Task: estimate the HSE result for rhombohedral LaSiTe3 (R-3, no. 148).
Answer: computed lowest direct bandgap 1.74 eV and bandgap calculated with spin–orbit coupling (SOC) 1.53 eV

Task: estimate the r2SCANh result for Sc6MoO12 (R-3).
Answer: computed lowest direct bandgap 3.79 eV, bandgap calculated with spin–orbit coupling (SOC) 3.66 eV, density 4.34 g/cm3 and energy relative to competing phases 12 meV/atom

Task: estimate the HSE result for monoclinic Rb2ZrTe3 (P2_1/c, no. 14).
Answer: computed lowest direct bandgap 0.84 eV and bandgap calculated with spin–orbit coupling (SOC) 0.71 eV

Task: estimate the HSE result for hexagonal Zn2Ga2O5 (P6_3/mmc, no. 194).
Answer: computed lowest direct bandgap 3.04 eV

Experimentally, CdIn2S4 (Fd-3m) has a smallest direct gap of 2.5 eV (300 K, reflectivity).
Task: estimate the HSE result for cubic CdIn2S4 (Fd-3m, no. 227).
Answer: computed lowest direct bandgap 2.43 eV

Task: estimate the HSE result for rhombohedral K6PtSb2 (R-3m, no. 166).
Answer: computed lowest direct bandgap 0.68 eV

Q: What does r²SCAN give for monoclinic LiGaCl4 (P2_1/c, no. 14)?
A: The computed lowest direct bandgap is 5.19 eV.

Task: estimate the HSE result for orthorhombic Ag2HgSiSe4 (Pmn2_1, no. 31).
Answer: computed lowest direct bandgap 1.03 eV and bandgap calculated with spin–orbit coupling (SOC) 1.01 eV

As measured, Ca2Nb2O7 (P21) has a density of 4.39 g/cm³.
Task: estimate the HSE result for monoclinic Ca2Nb2O7.
Answer: computed lowest direct bandgap 4.70 eV, density 4.49 g/cm3 and energy relative to competing phases -20 meV/atom

Q: What does HSE give for monoclinic K4Nb2O7 (C2/m, no. 12)?
A: The computed lowest direct bandgap is 5.53 eV and the bandgap calculated with spin–orbit coupling (SOC) is 5.52 eV.

Task: estimate the HSE result for triclinic SrY2Si3O10 (P-1, no. 2).
Answer: computed lowest direct bandgap 6.98 eV

Q: What does HSE give for orthorhombic Ca2Bi2Se5 (Pnma, no. 62)?
A: The computed lowest direct bandgap is 1.40 eV.